Q: What does vdW-DF give for Ni<sub>2</sub>PtMn in R-3m (remark: not the ground state)?
A: The magnetic moment is 1.25 μ_B/atom.

Task: estimate the PBE+U result for EuCo4Al in P6/mmm.
Answer: magnetic moment 0.36 μ_B/atom

Q: What does PBE+U give for trirutile VTa<sub>2</sub>O<sub>6</sub> (ferromagnetic configuration)?
A: The magnetic moment is 0.33 μ_B/atom.

Task: estimate the DFT-r2SCAN result for Ni in Fm-3m.
Answer: magnetic moment 0.71 μ_B/atom
In experiments on it, the saturation moment per atom is 0.606 μB (extrapolated to 0 K).

Task: estimate the DFT-r2SCAN result for MnAuNiGe in F-43m.
Answer: magnetic moment 1.08 μ_B/atom

Q: What does DFT-PBE give for RuNbSr<sub>2</sub>O<sub>6</sub> in C2/m?
A: The magnetic moment is 0.10 μ_B/atom.

Q: What does DFT-PBE give for Co2WTeO8 in P2?
A: The magnetic moment is 0.50 μ_B/atom.

Task: estimate the DFT-PBE result for NbCo2 in P6422 (at 4.5 GPa).
Answer: magnetic moment 0.13 μ_B/atom

Q: What does r²SCAN+rVV10 give for PbCrNb in P-62m?
A: The magnetic moment is 0.79 μ_B/atom.

Q: What does LAK give for BaFe2S4 in P6322?
A: The magnetic moment is 0.00 μ_B/atom.

Q: What does DFT-PBE give for AlFe<sub>3</sub>O<sub>6</sub> in R3 (uniaxial strain ∥ [0001]: +0.8%)?
A: The magnetic moment is 0.50 μ_B/atom.

Task: estimate the DFT (LDA) result for VPtTe4 in C2/m (-2.25% uniaxial strain along [001]).
Answer: magnetic moment 0.22 μ_B/atom